Simulation summary

Calculations on the thermal ALD cycle Ru(CO)5 / purge / (CH3)3CNH2 / purge for Ru on Ru(0001) (doses: 10 Pa for 2 s then 100 Pa for 10 s, with 5 s purges) with a mean-field microkinetic model on rev-vdW-DF2 (worse than guessing on published processes) (remark: this model missed its lab check; the model has no sink for the precursor's carbon, so any that stays limits growth; unlimited, CVD-like growth from an endless supply of gas, with solid C favoured) yield a net Ru loading per cycle at T = 300 °C of 45000 atoms/nm².

With BEEF-vdW on rev-vdW-DF2 geometries, we obtain for an ordered monolayer of the phosphonic acid C11H26NO3P (R-PO(OH)2 → RPO3H* + ½ H2, R = 11-aminoundecyl) on adsorbate-free Mo(110) surface (3.58 molecules/nm², 1 per cell) (remark: not checked against measurements) a grafting energy per molecule from the vapour onto the ungrafted surface (favourable when negative) of -2.92 eV and a Φ_bare of 4.79 eV.

Calculations on a substrate-free ZrO2 film with a thickness of 8 cation layers, cut parallel to the (101) plane of the polar Pca21 crystal (polar c axis, 1×2 supercell, 3 OH⁻ adsorbed on the positive surface and as many H⁺ on the negative surface per 74 Å² cell) with r2SCAN on r2SCAN+rVV10 geometries (remark: not checked against measurements; includes the effect of the field from its faces' net charge; the bare film is only metastable) yield a ΔE_rxn per pair of charges added to the faces (clean-slab reference, H2O consumed, exothermic if negative) of -2.565 eV.

With r2SCAN, we obtain for the B_Ga-O_As complex in zinc-blende gallium arsenide (F-43m, No. 216) (charge +1, Cs symmetry, local vibrational mode: the 3rd highest of 4) (remark: the structure may be metastable in r2SCAN) a wave number within the harmonic approximation of 453 cm-1, a harmonic mode frequency ω (64-site supercell, Brillouin zone sampled at one point) of 457 cm-1, a harmonic vibrational frequency with ¹⁸O substituted for ¹⁶O at the defect O atom of 440 cm-1 and a harmonic vibrational frequency with the defect's ¹¹B replaced by ¹⁰B of 463 cm-1.

Calculations on Si at an Ni site in a-Ni50Zr50 (arithmetic mean over sites) with PBEsol on r2SCAN geometries (remark: the same calculation in r2SCAN missed its lab check; a learned potential made the glass; only 2 sites gave a value; sites were chosen for an easy hop of the host's atom) yield a difference in vacancy-mediated diffusion activation energy from Ni self-diffusion, taken as barrier difference less vacancy binding energy of 0.26 eV.

With HISS, we obtain for N on Si's site with added H near the interface of SiO2 on Si0.75Ge0.25(001) strained to Si (Si0.75Ge0.25 side of interface 1, d = 8.1 Å) (remark: one site in one model; the passivant doesn't stay bonded at the defect; not checked against measurements) a ΔE(passivation) with H2 molecules as the source or sink of atoms, for ε_F at midgap in Si0.75Ge0.25 (negative values exothermic) of -0.56 eV.

Calculations on an O atom (bonded to 1 Ga and 2 Zn; 3.44 Å from the defect) at interstitial H (charge -1; as H on metal; nearest metals Zn at 1.7 Å, Ga at 1.7 Å, Zn at 2.5 Å, Zn at 2.9 Å and Zn at 3.1 Å) in amorphous 1:3:6 indium-gallium-zinc oxide with r2SCAN (remark: not checked against measurements; a learned potential made the glass; usually not the lowest form at this charge; without the cell's charged background, about 0.2 eV higher per unit of positive charge; with the core hole its sign may differ) yield an initial-state chemical shift of the O 1s binding energy from its mean in the defect-free film of -0.99 eV and an O 1s binding energy shift without final-state effects, relative to the same atom in the absence of the defect of -0.38 eV.

Calculations on the reaction Al(N(CH3)2)2(CH3O)* → Al(N(CH3)2)2* + CH3O* on Al-terminated D023-ZrAl3(110) with harmonic transition-state theory on rev-vdW-DF2 (remark: this method missed its lab check on barriers) yield a 200 °C forward rate constant, log10(k/s⁻¹) of 5.9, a 300 °C forward rate constant, log10(k/s⁻¹) of 7.3, a 400 °C forward rate constant, log10(k/s⁻¹) of 8.3, a log10 of the site-normalized backward rate constant in s⁻¹ at unit coverages, 300 °C of 7.0 and a log10 of the reactive uptake coefficient per gas-surface collision at T = 300 °C of 0.0.

Calculations on a gain peak (mostly the antisymmetric N-C stretch of CH3 bonded to N) in the infrared difference spectrum (after less before, reacting groups only, field normal to the surface, 20 cm-1 line width) of the step La-O-H* + Hf(NMe2)4 → La-O-Hf(NMe2)3* + HNMe2 (earlier: LaCp3 binds at O-H and loses Cp as CpH, then H2O replaces the grafted group's Cp with OH, releasing CpH (twice)) on low-cristobalite SiO2(101) (single-silanol coverage: 4.9 nm⁻²) (simulation cell of 1.6 nm²) with r2SCAN+rVV10 (remark: not checked against measurements; other bonds also changed, which the equation doesn't show; the product may have lower forms) yield a ΔI_IR gained per cell (equal-height single line) of 30 km/mol.

Calculations on the first intermediate in the aqueous cleavage of the Si-P bond of SiH2(OH)-PH2 (a cluster model of phosphorus-doped silicon) by water (helped by H3PO4) (3 further explicit waters, etchant at 1 mol/L, associative path; at this point: with the bond whole) with B3LYP-D4/C-PCM yield a Si–P(leaving group) distance of 2.314 Å.

Calculations on an O atom (bonded to 1 In and 2 Ga; 3.04 Å from the defect) at an O vacancy (charge 0; the missing O was bonded to 1 Ga and 3 Zn; nearest metals Ga at 1.6 Å, Zn at 1.7 Å, Zn at 1.9 Å, Zn at 2.4 Å and Zn at 3.4 Å) in amorphous In-Ga-Zn oxide (In:Ga:Zn = 2:1:3) with r2SCAN (remark: such values missed their lab check; a learned potential made the glass) yield a ¹⁷O QCC (C_Q) of 3.91 MHz and an EFG tensor asymmetry of 0.08.

With optB86b-vdW, we obtain for an antiparallel bilayer of H-WTe2 on GaS sliding from AbbA BaB to AbbA CbC stacking (sites labeled bottom to top, uppercase for anions and lowercase for cations, strained to the same lattice parameter) (remark: not checked against measurements) a cell parameter a of 3.559 Å, an electrostatic potential step change (top − bottom, in vacuum) of -5.6 mV and a reversible 2D polarisation P_⊥ (half the absolute change in perpendicular dipole moment per unit area) of 0.025 pC/m.

With binary-encounter-Bethe (BEB) theory on G0W0 levels//ωB97X-D3(BJ), we obtain for gaseous SeH(OtBu) (name: (tert-butoxo)hydridoselenium) (remark: not checked against measurements) an electron collisional ionisation rate coefficient in a Maxwellian plasma with kT_e = 2 eV of 4.9e-16 m³/s, an electron collisional ionisation rate coefficient in a Maxwellian plasma with kT_e = 3 eV of 3.8e-15 m³/s, an electron collisional ionisation rate coefficient in a Maxwellian plasma with kT_e = 5 eV of 2.4e-14 m³/s and an electron collisional ionisation rate coefficient in a Maxwellian plasma with kT_e = 10 eV of 1.3e-13 m³/s.

With r2SCAN, we obtain for a Zn atom (bonded to 4 O at 1.95 to 2.05 Å) (the higher in coupling of 2 such) in a-Ga-Zn-O (cation ratio Ga:Zn = 1:1) (no defects, quench #5) (remark: such values missed their lab check; a learned potential made the glass) a ⁶⁷Zn quadrupole coupling constant (C_Q) of 14.7 MHz and an EFG tensor asymmetry of 0.79.

With rev-vdW-DF2//r2SCAN+rVV10, we obtain for the reaction AlMe2* → AlMe* + Me* (further dissociation; following AlMe3 → AlMe2* + Me*; the grafted Al is bonded to three Cu of the surface) on clean (111) surface of Cu (surface supercell of 0.88 nm²) (remark: not checked against measurements) an activation energy E_a of 0.59 eV and an energy barrier of the reverse step of 0.26 eV.

With PBE0-D3(BJ)//ωB97X-D3(BJ), we obtain for the gas-phase dissociative electron attachment e⁻ + GaCl2(hfac) → GaCl(hfac) + Cl⁻ (hfac: hexafluoroacetylacetonato) (remark: not checked against measurements) an E_th (thermochemical, 0 K) of 0.81 eV.

Calculations on gaseous HfCl(NH3) (name: amminechlorohafnium) with binary-encounter-Bethe (BEB) theory on G0W0 levels//ωB97X-D3(BJ) (remark: not checked against measurements) yield a total electron-impact ionization cross section at 50 eV of 14.6 Å², a total electron-impact ionization cross section at 70 eV of 14.4 Å², a total electron-impact ionization cross section at 100 eV of 13.3 Å², a total electron-impact ionization cross section at 200 eV of 9.93 Å², a total electron-impact ionization cross section at 500 eV of 5.59 Å² and a total electron-impact ionization cross section at 1000 eV of 3.33 Å².

Calculations on the aqueous cleavage of the Si-O bond of Si(OH)2-O in the ring Si(OH)2O(SiH2O) (a cluster model of strained SiO2) by water (helped by NH3) (3 further explicit waters, etchant at 1 mol/L, associative path) with ωB97M-V/SMD//B3LYP-D4 (remark: this method missed its lab check) yield a Gibbs free energy barrier at 25 °C (largest rise from the reactants or any preceding minimum) of 22.5 kJ mol⁻¹, a log10 of the Eyring rate constant per bond (s⁻¹) at 25 °C and 1 M etchant of 8.8 and an Eyring log(k_2/M⁻¹ s⁻¹) per bond at 25 °C and infinite dilution of 8.8.

Calculations on a single Sn adatom on monolayer MoTe2 with rev-vdW-DF2 (remark: the same calculation in r2SCAN+rVV10 missed its lab check on barriers; relaxed in another spin state, of nearly the same energy; assumes that the spin changes freely along the path; functionals disagree on its spin) yield a hopping diffusion barrier E_hop along the lowest-barrier direction of 0.101 eV.

Calculations on Au_i in β-silicon nitride (P63/m, No. 176) (defect charge +1, concentration 1e20 cm⁻³, carrier-phonon scattering not included) with r2SCAN + T-matrix and Boltzmann transport (remark: this method missed its lab check on dopants that give free carriers; the defect's scattering is probably a little low; this method makes the pure crystal's conductivity far too high) yield a mean phonon relaxation rate due to defect scattering at 2 THz of 15 ns⁻¹, a mean phonon relaxation rate due to defect scattering at 3 THz of 440 ns⁻¹, a mean phonon relaxation rate due to defect scattering at 4 THz of 32 ns⁻¹, a mean phonon relaxation rate due to defect scattering at 6 THz of 35 ns⁻¹, a mean phonon relaxation rate due to defect scattering at 8 THz of 23 ns⁻¹ and a mean phonon relaxation rate due to defect scattering at 12 THz of 33 ns⁻¹.

Calculations on cubic rocksalt (B1) GaN with beryllium and silicon substituting 12.5% and 12.5% of the cations, respectively (fully relaxed Ga36Be6Si6N48 supercell, one special quasi-random structure) with r2SCAN+rVV10 yield an average QTAIM atomic charge of Ga of 1.76 e, an average QTAIM atomic charge of Si of 3.12 e, an average QTAIM atomic charge of Be of 1.73 e and an average QTAIM atomic charge of N of -1.93 e.

With HISS, we obtain for an O vacancy with added 2 H near the interface of Hf0.5Zr0.5O2/SiO2 on Si(001) (interface 2, first SiO2/Hf0.5Zr0.5O2 contact, 0.1 Å inside a-Hf0.5Zr0.5O2) (remark: one site in one model; includes a wider rearrangement of the stack; the same calculation in HSE06 missed its lab check) a thermodynamic transition level ε(+2/0) relative to the Si valence band maximum of 0.40 eV.

Calculations on a surface Ga atom (bonded to 3 O, and to F of the adsorbate; 0.3 Å below the adsorbate-free surface's top heavy atom; one of 2 alike) beside reacted SiF4 (split into F3Si (on Ga and O) and F (on Ga)) on clean (010) surface of β-Ga2O3 (at a coverage of 0.73/nm²) with PBEsol ΔSCF on r2SCAN+rVV10 geometries (remark: its lab check passed, but had no case like this; the surface is metastable, as it has a lower form; other products may be lower) yield a ΔBE(Ga 2p3/2) vs. the substrate peak of 0.49 eV.

Calculations on an O atom (bonded to 4 Zn; 2.97 Å from the defect) at an O vacancy (charge 0; the missing O was bonded to 4 Zn; nearest metals Zn at 1.2 Å, Zn at 1.5 Å, Zn at 2.6 Å, Zn at 3.0 Å and Zn at 3.0 Å) in amorphous In-Zn oxide (In:Zn = 1:3) with r2SCAN (remark: such values missed their lab check; a learned potential made the glass; it may ionize in a larger cell; includes a lasting rearrangement of the glass) yield a ¹⁷O QCC (C_Q) of -2.37 MHz and an EFG tensor asymmetry of 0.22.

Calculations on a Zn atom (bonded to 4 O; 3.85 Å from the defect) at an O vacancy holding one H (charge +1; as H on metal; the missing O was bonded to 3 In and 1 Zn; nearest metals In at 2.2 Å, In at 2.3 Å, Zn at 2.5 Å, In at 2.6 Å and Ga at 3.3 Å) in amorphous 4:1:1 indium-gallium-zinc oxide with r2SCAN (remark: not checked against measurements; a learned potential made the glass; without the cell's charged background, about 0.2 eV higher per unit of positive charge; with the core hole its sign may differ) yield an initial-state chemical shift of the Zn 1s binding energy from its mean in the defect-free film of 0.23 eV and a Zn 1s binding energy shift without final-state effects, relative to the same atom in the absence of the defect of 0.24 eV.

Calculations on a neutral N atom on As's site in GaAs (111)B (clean, 2x2 reconstruction) (surface supercell of 1.66 nm²) with rev-vdW-DF2//r2SCAN+rVV10 (remark: r2SCAN+rVV10 missed its lab check) yield a layer-5-to-adatom-position segregation energy, negative if favored of 0.72 eV, an E_seg from atomic layer 5 to a surface-layer site carrying an adatom (negative if favourable) of 0.06 eV, a ΔE_seg, 5th atomic layer → threefold outermost-layer site (< 0 if favourable) of -0.12 eV and a total-energy difference E_3 − E_5 for segregation from the fifth to the third atomic layer of -0.42 eV.

Calculations on gaseous FeBr(CO)4 (name: bromotetracarbonyliron) with G0W0@ωB97X-D3(BJ)//ωB97X-D3(BJ) (remark: not checked against measurements) yield a binding energy of the occupied level numbered 19 from the HOMO, degenerate sets counted once of 17.6 eV, a binding energy of the occupied level numbered 20 from the HOMO, degenerate sets counted once of 19.7 eV, a binding energy of the occupied level numbered 21 from the HOMO, degenerate sets counted once of 20.2 eV, a binding energy of the occupied level numbered 22 from the HOMO, degenerate sets counted once of 22.8 eV and a binding energy of the occupied level numbered 23 from the HOMO, degenerate sets counted once of 35.8 eV.

With HSE06 on r2SCAN geometries, we obtain for a Zn atom (bonded to 4 O; 3.63 Å from the defect) at an O vacancy (charge +2; the missing O was bonded to 2 In, 1 Ga and 1 Zn; nearest metals In at 2.3 Å, Zn at 2.5 Å, Ga at 2.8 Å, In at 2.8 Å and Ga at 3.0 Å) in amorphous In-Ga-Zn oxide (In:Ga:Zn = 1:1:2) (remark: such values missed their lab check; a learned potential made the glass) a ⁶⁷Zn quadrupole coupling constant (C_Q) of -17.2 MHz.

Calculations on an intermediate of the gas-phase ligand exchange Sc(CH3)Br2 + Al(CH3)3 → Sc(CH3)2Br + Al(CH3)2Br (singlet, with both the old and the new bonds) with ωB97X-D3(BJ) yield an aluminum–bromine distance for the bond that the reaction forms of 2.51 Å and a MBO of the Al–Br bond that forms in the reaction of 0.47.

With HSE06, we obtain for the Ca_Al-V_N complex in wurtzite aluminum nitride (P63mc, No. 186) (minimum-energy configuration at every charge state) (remark: not checked against measurements) a lowest eigenvalue of the elastic dipole tensor in charge state 0 (positive for lattice expansion) of 7.9 eV, an intermediate eigenvalue of the elastic dipole tensor in charge state 0 (positive for lattice expansion) of 11.2 eV and an elastic dipole tensor, max. principal value (q = 0, > 0 for expansion) of 16.3 eV.

With r2SCAN+rVV10, we obtain for the band of the O-H stretch of weakly hydrogen-bonded OH bonded to Ga (one mode per cell) at the reacting site before the step O-H* + AlMe3 → O-AlMe2* + CH4 on amorphous InGaZnO4 with 6.9 OH per nm² (1.2 nm² cell) (remark: one small patch, and a learned potential made the glass) a d_avg of the bonds involved in the stretching mode of 0.969 Å, a bond-projected interatomic force constant in Cartesian coordinates of 47.1 eV/Å² and a H···O hydrogen-bond length of 2.21 Å.

Calculations on AlN (P63mc) with Sb on 2.78% of the N sites (1.3×10²¹ cm⁻³) (periodic array of neutral dopants, at the undoped r2SCAN lattice, no spin-orbit coupling) with HSE06 on r2SCAN geometries (remark: not checked against measurements) yield a calculated mean energy of the second-lowest impurity band in the gap above the valence band edge of 2.00 eV, a calculated bottom of the second impurity band from the bottom of the gap, referenced to the valence band maximum of 1.78 eV, a calculated top of the second-lowest impurity-state band lying in the gap relative to the valence band maximum of 2.24 eV, a filling of the second-lowest dopant-induced band in the gap of 100 %, an on-site Sb contribution to the second-lowest impurity band in the forbidden gap of 50 % and a share on Sb's neighbours of the second-lowest impurity band in the gap of 12 %.